Compound, Symmetry, System, Functional, Remark, Result
MoReO6, #99, -, r2SCAN, -, electronic DOS in a window of about ±0.2 eV centered on the Fermi energy 0.174 states/eV per atom
WRbN2F, #123, -, rSCAN, -, electronic DOS in a window of about ±0.2 eV centered on the Fermi energy 0.350 states/eV per atom
MoTi, #65, -0.5% (001) biaxial strain, PBE, -, electronic DOS in a window of about ±0.2 eV centered on the Fermi energy 1.235 states/eV per atom; mean Fermi speed 4.346 10⁵ m/s; E_strained − E_unstrained 0.894 meV per atom; mean in-plane normal stress in the tension-positive convention -1.260 GPa
NbTaO4, #65, at 12 GPa, PBE, -, electronic DOS in a window of about ±0.2 eV centered on the Fermi energy 0.448 states/eV per atom
Cr2TiMoN4, #10, constrained to the HfTiCr2N4 lattice, PBEsol, -, electronic DOS in a window of about ±0.2 eV centered on the Fermi energy 0.529 states/eV per atom; spin polarisation of the electronic states near the Fermi level 16.12 %; maximum site-projected spin moment 2.327 μ_B
RuCo2NiSi4, R-3m, -1.2% uniaxial strain along [11-20], PBE, -, electronic DOS in a window of about ±0.2 eV centered on the Fermi energy 0.388 states/eV per atom; E_strained − E_unstrained 0.839 meV per atom; axial stress under uniaxial loading (tensile positive) -1.918 GPa
GaIrLi2, #216, -, PBEsol, -, electronic DOS in a window of about ±0.2 eV centered on the Fermi energy 0.292 states/eV per atom; mean Fermi speed 8.236 10⁵ m/s; Drude plasma energy ħω_p averaged over directions 6.511 eV; directionally averaged resistivity–mean free path product 10.26 10⁻¹⁶ Ω m²
Ru3Mn, #123, -, r2SCAN, doubtful, electronic DOS in a window of about ±0.2 eV centered on the Fermi energy 1.216 states/eV per atom; mean Fermi speed 4.557 10⁵ m/s